Calculated properties

Calculations on a sheet of TiSSe (+3% uniaxial strain in its plane, at right angles to a shortest lattice vector, other dimensions held) with DFT (PBEsol) yield a workfunction of 5.49 eV.
With DFT (PBEsol), we obtain for a 2D sheet of FeGa2S4 (biaxial in-plane strain ε = +0.75%) a workfunction of 4.31 eV.
Calculations on a 2D sheet of TbLaTe6 with r2SCAN meta-GGA (remark: doubtful) yield a workfunction of 5.01 eV.
Calculations on a sheet of TiMo2S6 (on the lattice of TiSn2S6) with DFT (PBEsol) yield a workfunction of 5.97 eV.
With PW91, we obtain for a 2D sheet of ZrSeTe (biaxial in-plane strain ε = -2%) (remark: doubtful) a workfunction of 5.03 eV.
With DFT (PBEsol), we obtain for a 2D sheet of TiSnSe4 a workfunction of 5.76 eV.
With DFT (PBEsol), we obtain for a sheet of SnMoS4 (+1% biaxial strain in its plane) a workfunction of 6.00 eV.
With DFT (PBE), we obtain for a 2D sheet of SnGeS2TeSe (in-plane uniaxial ε = +2%, ⊥ shortest lattice translation) a workfunction of 5.25 eV.
With DFT (PBEsol), we obtain for a sheet of TiBr3 (+1.5% uniaxial strain along a shortest lattice vector, other dimensions held) a workfunction of 4.87 eV.
Calculations on a 2D sheet of C with DFT (PBE) (remark: doubtful) yield a workfunction of 4.51 eV.
With vdW-DF-cx, we obtain for a 2D sheet of Re2S3Se (remark: doubtful) a workfunction of 4.42 eV.
With r2SCAN meta-GGA, we obtain for a 2D sheet of WReS4 (in-plane uniaxial ε = -2%, ⊥ shortest lattice translation) a workfunction of 4.34 eV.
With DFT (PBEsol), we obtain for a 2D sheet of MnFeCl4 a workfunction of 5.44 eV.
Calculations on a 2D sheet of MoReSe4 (biaxial in-plane strain ε = +1.5%) with r2SCAN meta-GGA yield a workfunction of 4.47 eV.
Calculations on a sheet of HfSnS2Se2 (+0.8% biaxial strain in its plane) with vdW-DF-C09 yield a workfunction of 6.21 eV.
Calculations on a sheet of Nb2SSe3 (on the lattice of Re2SSe3) with DFT (PBEsol) (remark: doubtful) yield a workfunction of 5.33 eV.